Computed values

crystal	symmetry	theory	result	experiment
cubic Ni2SiTa3	Fd-3m	r²SCAN	imaginary dielectric function ε_2 (interband only) at 3 eV 16; imaginary dielectric function ε_2 (interband only) at 5 eV 11	-
L12 AlZr3	-	r²SCAN	modulus of rigidity (G) 59.1 GPa; E-modulus 149 GPa; Poisson's ratio (μ) 0.26; crystallographic density D_x 5.95 g/cm^3; bulk modulus 102 GPa; universal anisotropy index A^U 0.66	Young's modulus = 135 GPa (L1_2), density = 5.971 g/cm³ (X-ray density)
monoclinic Ba2Cu2HfSe5	C2/m	r²SCAN+rVV10	ratio of bulk modulus to shear modulus 1.87; longitudinal sound velocity 3.73 km s⁻¹; transverse wave speed c_T 2.08 km s⁻¹; average speed of sound 2.32 km s⁻¹; Debye temperature (Θ_D) 238 K; κ_ph,min 0.52 W/m-K	-
tetragonal AgCsK2O	P4/mmm	r²SCAN+rVV10	energy above hull (E_hull) 120 meV/atom; cohesive energy E_c 2.34 eV atom⁻¹; crystallographic density D_x 3.45 g/cm^3	-
hexagonal Cu2Mg3PtY3	P-62m	r²SCAN	modulus of rigidity (G) 18.9 GPa; E-modulus 52.0 GPa; Poisson's ratio (μ) 0.37; crystallographic density D_x 5.70 g/cm^3; bulk modulus 69.3 GPa; universal anisotropy index A^U 0.65	-
triclinic Cl8Sn2TlV	P-1	r²SCAN+U+rVV10 shifted to the HSE06 gap	calculated absorption onset relative to the band gap 0.66 eV; direct optical absorption onset E_onset at 10 μm⁻¹ 4.75 eV; coefficient of direct absorption for 589 nm light 0.00 per μm; ideal solar conversion efficiency of a 0.5 micron thick PV cell without phonon-assisted absorption 6.4 %	-
trigonal Ga2Pt2ScZn	P-3m1	r²SCAN	R(450 nm) 46 %; R(550 nm) 51 %; R(633 nm) 54 %; R(650 nm) 57 %	-
orthorhombic O12P4Sn	Pbcn	r²SCAN shifted to the HSE06 gap	refractive index for 589 nm light polarised parallel to the a-axis 1.56; index of refraction along b at a wavelength of 589 nm 1.56; c-axis refractive index at 589 nm 1.59	-